First-principles data

| Compound | Space group | Functional | Remark | Result |
|---|---|---|---|---|
| SnWO₅ | Pmc2₁, #26 | GGA-PBEsol | doubtful | shortest distance from O to its first shell of neighbours 1.752 Å |
| GaAlO₃ | Cm, #8 | GGA-PBEsol | - | shortest distance from O to its first shell of neighbours 1.781 Å; longest distance from O to its first shell of neighbours 2.082 Å |